The reaction Si-O + H2S → Si-SH + H-O of one molecule with one Si-O bond in amorphous SiO2 (at one 1.63 Å bond picked for a low transition state, with the attacked Si bonded to 4 O, and the leaving O to 2 Si at an angle of 117° to the bond) was studied in r2SCAN on r2SCAN+rVV10 geometries (remark: barely checked against measurements; a learned potential made the glass; probably about 0.2 eV too low, to judge by coupled cluster on molecules), where its transition state energy E_TS (referenced to the free gas and pristine glass) equals 1.44 eV and its E_TS − E(lowest state of the molecule beside the bond) equals 1.37 eV.